Compound & Symmetry & System & Theory & Remark & Defect formation enthalpy ΔH$_f$ [eV] \\
\hline
TiReGe & #157 & neutral Ge vacancy ($\mathrm{V_{Ge}}$) (6-fold site), 27-atom cell, from the pure elements & DFT (PBEsol) & doubtful: it includes the strain energy of another functional's geometry & 3.25 \\
Hf2ZrS6 & - & neutral Hf vacancy in a sheet, 36-atom cell, from the pure elements & DFT (PBEsol) & doubtful: the cell's symmetry or starting geometry may have kept it from a lower structure & 9.50 \\
InAl4Sb5 & P1 & neutral Sb vacancy (site 3 of 5), 30-atom cell, from the pure elements & r2SCAN meta-GGA & doubtful: it includes the strain energy of another functional's geometry & 3.29 \\
GeSi$_2$N$_4$ & #9 & neutral N-on-Ge antisite defect ($\mathrm{N_{Ge}}$), 28-atom cell, from the pure elements & PBE+D2 & doubtful: it includes the strain energy of another functional's geometry & 7.04 \\